First-principles data

At the HSE06 on r2SCAN geometries level, an O atom (bonded to 2 Ga and 1 Zn; 3.25 Å from the defect) at interstitial H (charge -1; as a hydroxyl; nearest metals Zn at 2.3 Å, Ga at 2.3 Å, Ga at 2.5 Å, Ga at 3.2 Å and Zn at 3.3 Å) in a-Ga-Zn-O (cation ratio Ga:Zn = 1:1) (remark: such values missed their lab check; a learned potential made the glass; it may ionize in a larger cell; metals trap two of the electrons, and in HSE06 such forms are almost never as stable as charge +1; includes a lasting rearrangement of the glass) shows a C_Q(¹⁷O) of 4.84 MHz.
According to HSE06 on r2SCAN geometries, an O atom (bonded to 2 In and 1 Ga at 1.84 to 2.08 Å) in amorphous In-Ga oxide (In:Ga = 2:1) (defect-free, quenched sample 1) (remark: such values missed their lab check; a learned potential made the glass) has a C_Q(¹⁷O) of 5.78 MHz.
At the LAK on r2SCAN geometries level, an O atom (bonded to 3 In and 1 Zn; 3.05 Å from the defect) at interstitial H (charge -1; as H on metal; nearest metals Zn at 1.7 Å, Zn at 1.7 Å, In at 3.0 Å, In at 3.2 Å and Ga at 3.3 Å) in amorphous In-Ga-Zn-O (In:Ga:Zn = 3:1:2) (remark: such values missed their lab check; a learned potential made the glass; the structure isn't a minimum in HSE06; usually not the lowest form at this charge; includes a lasting rearrangement of the glass) shows a C_Q(¹⁷O) of 1.46 MHz.
At the DFT-r2SCAN level, an O atom (bonded to 3 Ga; 2.63 Å from the defect) at interstitial H (charge +1; as a hydroxyl; nearest metals Ga at 2.4 Å, Ga at 2.6 Å, In at 2.7 Å, Ga at 2.9 Å and Ga at 3.6 Å) in a-In-Ga-O (cation ratio In:Ga = 1:5) (remark: such values missed their lab check; a learned potential made the glass) shows a C_Q(¹⁷O) of 4.35 MHz and an EFG tensor asymmetry of 0.25.
At the DFT-r2SCAN level, an O atom (bonded to 2 In and 1 Ga; 2.81 Å from the defect) at an O vacancy holding two H (charge +2; as one H on metal and a hydroxyl; the missing O was bonded to 3 In and 1 Zn; nearest metals Zn at 1.8 Å, In at 2.1 Å, In at 2.4 Å, In at 2.4 Å and Ga at 3.8 Å) in amorphous In-Ga-Zn-O (In:Ga:Zn = 2:1:1) (remark: such values missed their lab check; a learned potential made the glass) shows a C_Q(¹⁷O) of 5.49 MHz and an EFG tensor asymmetry of 0.32.
According to r2SCAN with semicore states, an O atom (bonded to 1 In and 2 Zn at 1.84 to 2.07 Å) in amorphous InGaZnO4 of low density (4.75 g/cm³) (defect-free, quenched sample 3) (remark: such values missed their lab check; a learned potential made the glass) has a C_Q(¹⁷O) of 4.70 MHz.
According to HSE06 on r2SCAN geometries, an O atom (bonded to 4 In; 3.36 Å from the defect) at interstitial H (charge +1; as a hydroxyl; nearest metals In at 2.5 Å, In at 2.6 Å, In at 2.7 Å, In at 2.8 Å and In at 3.0 Å) in amorphous In2O3 (remark: such values missed their lab check; a learned potential made the glass) has a C_Q(¹⁷O) of -3.80 MHz.
At the HSE06 on r2SCAN geometries level, an O atom (bonded to 2 Ga and 2 Zn; 3.41 Å from the defect) at an O vacancy (charge +2; the missing O was bonded to 1 Ga and 2 Zn; nearest metals Zn at 2.5 Å, Zn at 2.5 Å, Ga at 2.9 Å, Ga at 3.1 Å and Ga at 3.4 Å) in amorphous Ga-Zn oxide (Ga:Zn = 1:2) (remark: such values missed their lab check; a learned potential made the glass; includes a lasting rearrangement of the glass) shows a C_Q(¹⁷O) of 4.69 MHz.
According to LAK on r2SCAN geometries, an O atom (bonded to 1 In and 3 Zn; 2.89 Å from the defect) at interstitial H (charge -1; as H on metal; nearest metals Zn at 1.6 Å, Zn at 1.9 Å, Zn at 2.6 Å, Ga at 2.8 Å and Zn at 3.2 Å) in amorphous In-Ga-Zn-O (In:Ga:Zn = 1:1:2) (remark: such values missed their lab check; a learned potential made the glass; usually not the lowest form at this charge; the sign means little, as η is near 1) has a C_Q(¹⁷O) of 2.62 MHz.
According to HSE06 on r2SCAN geometries, an O atom (neighbours Zn at 2.05 Å (which has 4 O), In at 2.13 Å (5 O), In at 2.13 Å (5 O), In at 2.14 Å (6 O); 2.67 Å from the defect) at an O vacancy (charge 0; the missing O was bonded to 3 In and 1 Zn; nearest metals Zn at 1.9 Å, In at 2.1 Å, In at 2.2 Å, In at 2.7 Å and Zn at 3.3 Å) in amorphous In-Zn oxide (In:Zn = 1:1) (remark: such values missed their lab check; a learned potential made the glass; the structure isn't a minimum in HSE06; it may ionize in a larger cell) has a C_Q(¹⁷O) of -3.61 MHz and an EFG tensor asymmetry of 0.63.
At the DFT-r2SCAN level, an O atom (bonded to 4 In; 3.80 Å from the defect) at interstitial H (charge +1; as a hydroxyl; nearest metals In at 2.7 Å, In at 2.8 Å, In at 2.8 Å, In at 3.0 Å and In at 3.0 Å) in a-In-Ga-O (cation ratio In:Ga = 3:1) (remark: such values missed their lab check; a learned potential made the glass; includes a lasting rearrangement of the glass) shows a C_Q(¹⁷O) of -2.84 MHz and an EFG tensor asymmetry of 0.66.
According to DFT-r2SCAN, an O atom (bonded to 3 Ga; 2.63 Å from the defect) at interstitial H (charge -1; as a hydroxyl; nearest metals Ga at 2.4 Å, Zn at 2.5 Å, Zn at 2.5 Å, Ga at 2.8 Å and In at 3.0 Å) in amorphous In-Ga-Zn-O (In:Ga:Zn = 1:4:1) (remark: such values missed their lab check; a learned potential made the glass; it may ionize in a larger cell; metals trap two of the electrons, and in HSE06 such forms are almost never as stable as charge +1) has a C_Q(¹⁷O) of 4.64 MHz and an EFG tensor asymmetry of 0.37.